Calculated properties

Formula, Space group, System, Method, Remark, Result
Ti5MoZn4, "P4/mmm, #123", "neutral antisite Zn on the Ti sublattice (site 2 of 3), calculated in a cell of 40 atoms", r2SCAN+rVV10+SOC, -, "near-Fermi-level density of states (DOS, window half-width ≈ 0.4 eV) 0.777 states/eV per atom"
Ba2RhAgN, P4/mmm, "Mn substituting for Ag, 1 in 6", hybrid DFT (HSE06), -, "near-Fermi-level density of states (DOS, window half-width ≈ 0.4 eV) 0.363 states/eV per atom; spin polarization near the Fermi level -4.65 %; total spin moment m_s of the cell 5.066 Bohr magnetons; maximum local spin moment 5.067 Bohr magnetons"
cubic perovskite SrFeO3, -, -, DFT (PBEsol), doubtful, "near-Fermi-level density of states (DOS, window half-width ≈ 0.4 eV) 0.260 states/eV per atom; spin polarization near the Fermi level -33.35 %"
Cs2NaVI6, "P-3m1, #164", "neutral Ar at an interstitial site, calculated in a cell of 30 atoms", DFT (r2SCAN), "doubtful: the cells may be in different spin or electronic states, so their differences needn't come from the stated change", "near-Fermi-level density of states (DOS, window half-width ≈ 0.4 eV) 0.109 states/eV per atom"
Pd2CuIn, "P4/mmm, #123", "neutral Cu vacancy, calculated in a cell of 32 atoms", DFT (r2SCAN), -, "near-Fermi-level density of states (DOS, window half-width ≈ 0.4 eV) 0.246 states/eV per atom"
Ca2Pd4AgSb3, "P-4m2, #115", -, DFT (r2SCAN), -, "near-Fermi-level density of states (DOS, window half-width ≈ 0.4 eV) 0.415 states/eV per atom"
rock-salt CdSe, -, "substitutional Br on the Se site, 1 out of 16", DFT (PBEsol), -, "near-Fermi-level density of states (DOS, window half-width ≈ 0.4 eV) 0.081 states/eV per atom"
IrCo2Ni, "P4/mmm, #123", "substitutional Al on the Co site, 1 out of 16", DFT (PBEsol), -, "near-Fermi-level density of states (DOS, window half-width ≈ 0.4 eV) 1.290 states/eV per atom; spin polarization near the Fermi level -18.84 %; total spin moment m_s of the cell 31.7 Bohr magnetons; maximum local spin moment 1.659 Bohr magnetons"
ordered Sr0.5Ca0.5Pt3Ga2, "P6/mmm, #191", -, DFT (PBEsol), doubtful, "near-Fermi-level density of states (DOS, window half-width ≈ 0.4 eV) 0.244 states/eV per atom"
ordered Zr0.25Ti0.75Ge0.75Si1.25, "P2, #3", -, SOGGA, -, "near-Fermi-level density of states (DOS, window half-width ≈ 0.4 eV) 0.379 states/eV per atom"
Ge3C2, I-4m2, "neutral Ge vacancy (site 1 of 4), 50-atom cell", hybrid DFT (HSE06), -, "near-Fermi-level density of states (DOS, window half-width ≈ 0.4 eV) 0.144 states/eV per atom"
Au3Ag7Zn, "P3, #143", -, DFT (LDA), doubtful, "near-Fermi-level density of states (DOS, window half-width ≈ 0.4 eV) 0.245 states/eV per atom"
RuNiCu2Al4, Amm2, -, optB88-vdW, -, "near-Fermi-level density of states (DOS, window half-width ≈ 0.4 eV) 0.314 states/eV per atom"
WGe2, "I4/mmm, #139", "substitutional Bi on the W site, 1 out of 9", r2SCAN+rVV10, -, "near-Fermi-level density of states (DOS, window half-width ≈ 0.4 eV) 0.275 states/eV per atom"
WSi7GeC7, "Cm, #8", distant dopant pair, DFT (PBEsol), -, "near-Fermi-level density of states (DOS, window half-width ≈ 0.4 eV) 0.208 states/eV per atom"
Ta6CoSn2, P31m, "Bi substituting for Sn, 1 in 6", r2SCAN+SOC, -, "near-Fermi-level density of states (DOS, window half-width ≈ 0.4 eV) 0.586 states/eV per atom"
NiAl6, "R-3, #148", "neutral antisite Ni on the Al sublattice, calculated in a cell of 63 atoms", DFT (LDA), -, "near-Fermi-level density of states (DOS, window half-width ≈ 0.4 eV) 0.379 states/eV per atom"
L10 NiPt, -, "substitutional As on the Ni site, 25% As doping", DFT (PBEsol), -, "near-Fermi-level density of states (DOS, window half-width ≈ 0.4 eV) 1.159 states/eV per atom; spin polarization near the Fermi level -28.91 %; total spin moment m_s of the cell 2.367 Bohr magnetons; maximum local spin moment 0.623 Bohr magnetons"
Pd7Ag, "Fm-3m, #225", "neutral Pd vacancy (next to 2 Ag and 10 Pd), calculated in a cell of 32 atoms", DFT (r2SCAN), -, "near-Fermi-level density of states (DOS, window half-width ≈ 0.4 eV) 1.322 states/eV per atom"
orthorhombic RuB2, -, "substitutional Al on the Ru site, 1 out of 8", r2SCAN+SOC, -, "near-Fermi-level density of states (DOS, window half-width ≈ 0.4 eV) 0.253 states/eV per atom"
HfSi2, "C2/c, #15", "substitutional In on the Si site (next to 4 Hf and 4 Si), 1 out of 20", hybrid DFT (HSE06), -, "near-Fermi-level density of states (DOS, window half-width ≈ 0.4 eV) 0.177 states/eV per atom"
Y3Ru2Al9, Immm, "neutral Ru vacancy, 28-atom cell", hybrid DFT (HSE06), -, "near-Fermi-level density of states (DOS, window half-width ≈ 0.4 eV) 0.326 states/eV per atom"
TcSi, P213, "Zn substituting for Si, 1 in 16", DFT (PBEsol), -, "near-Fermi-level density of states (DOS, window half-width ≈ 0.4 eV) 0.692 states/eV per atom"
TaWMoP3, P-6m2, "Zr substituting for Ta (site 1 of 2), 1 in 6", DFT (r2SCAN), -, "near-Fermi-level density of states (DOS, window half-width ≈ 0.4 eV) 0.405 states/eV per atom"
SrPt2GaGe, "P4/nmm, #129", "neutral Ga interstitial, calculated in a cell of 30 atoms", optB88-vdW, -, "near-Fermi-level density of states (DOS, window half-width ≈ 0.4 eV) 0.452 states/eV per atom"
ordered Hf0.8Zr0.2Se1.2Te0.8, "P3m1, #156", -, HSE06+D3(BJ), "doubtful: the average over energy may be far from the value at the Fermi level itself, and can even change the other way", "near-Fermi-level density of states (DOS, window half-width ≈ 0.4 eV) 0.102 states/eV per atom"
CuAgBiF8, "Cm, #8", -, rev-vdW-DF2, "doubtful: the average over energy may be far from the value at the Fermi level itself, and can even change the other way", "near-Fermi-level density of states (DOS, window half-width ≈ 0.4 eV) 0.427 states/eV per atom"
Y4SiSeS2, "P2/m, #10", "neutral S vacancy (site 2 of 2), calculated in a cell of 32 atoms", hybrid DFT (HSE06), -, "near-Fermi-level density of states (DOS, window half-width ≈ 0.4 eV) 0.296 states/eV per atom"
Ta6Mo5Co, "Immm, #71", -, HISS, -, "near-Fermi-level density of states (DOS, window half-width ≈ 0.4 eV) 0.462 states/eV per atom"
In3S4, "I41/amd, #141", "substitutional Ni on the In site (6-fold site), 1 out of 12", DFT (r2SCAN), -, "near-Fermi-level density of states (DOS, window half-width ≈ 0.4 eV) 0.168 states/eV per atom; spin polarization near the Fermi level -27.14 %"
FeSi-type PdAl, -, -, OFR2, -, "near-Fermi-level density of states (DOS, window half-width ≈ 0.4 eV) 0.272 states/eV per atom"
Mo10Si5P, "C2, #5", "neutral antisite Mo on the Si sublattice (next to 10 Mo), calculated in a cell of 32 atoms", DFT (r2SCAN), -, "near-Fermi-level density of states (DOS, window half-width ≈ 0.4 eV) 0.644 states/eV per atom"